Computed values

PBE run on Sr3HfMn2O9 [P4/mmm] (remark: not the ground state; doubtful) finished: density of electronic states g(E) within roughly 0.4 eV on either side of the Fermi level = 0.203 states/eV per atom, electron spin polarization in an energy window around E_F = 70.25 %
vdW-DF-cx run on zirconium titanium germanide (ZrTi9Ge6) [#38] finished: density of electronic states g(E) within roughly 0.4 eV on either side of the Fermi level = 0.718 states/eV per atom
PBEsol run on niobium titanium tungsten nitride (NbTi2W3N6) [#156], at 10 GPa finished: density of electronic states g(E) within roughly 0.4 eV on either side of the Fermi level = 0.386 states/eV per atom
PBE run on Ag-Cu-Al compound Ag8Cu7Al [#156], +0.75% uniaxial strain along [11-20] (remark: doubtful) finished: density of electronic states g(E) within roughly 0.4 eV on either side of the Fermi level = 0.291 states/eV per atom
LDA run on molybdenum rhenium sulfide (Mo3ReS8) [#25], +0.8% biaxial strain in the (010) plane finished: density of electronic states g(E) within roughly 0.4 eV on either side of the Fermi level = 0.306 states/eV per atom
PBE run on Ba3TaTi2O9 [P4/mmm] finished: density of electronic states g(E) within roughly 0.4 eV on either side of the Fermi level = 0.197 states/eV per atom
PBE run on hafnium zirconium niobium oxide (HfZrNb2O8) [#6], -1.5% uniaxial strain along [001] (remark: doubtful) finished: density of electronic states g(E) within roughly 0.4 eV on either side of the Fermi level = 0.432 states/eV per atom
TPSS run on chromium molybdenum nitride (CrMoN2) [#156] finished: density of electronic states g(E) within roughly 0.4 eV on either side of the Fermi level = 0.518 states/eV per atom
PBE run on lithium copper titanium sulfide (LiCuTi4S8) [#216], +2% uniaxial strain along [111] (remark: doubtful) finished: density of electronic states g(E) within roughly 0.4 eV on either side of the Fermi level = 0.496 states/eV per atom
PBEsol run on Zr5Ge3 [P63/mcm], +3% uniaxial strain along [0001], other dimensions held finished: density of electronic states g(E) within roughly 0.4 eV on either side of the Fermi level = 0.569 states/eV per atom, σ (uniaxial, tension positive) = 6.792 GPa
PBE run on ruthenium cobalt nickel silicide (Ru2CoNiSi8) [#160] finished: density of electronic states g(E) within roughly 0.4 eV on either side of the Fermi level = 0.348 states/eV per atom
PBE run on TaNb3O8 [C2/m], -1% uniaxial strain along [100] finished: density of electronic states g(E) within roughly 0.4 eV on either side of the Fermi level = 0.474 states/eV per atom, strain energy per atom = 0.619 meV/atom, σ (uniaxial, tension positive) = -1.468 GPa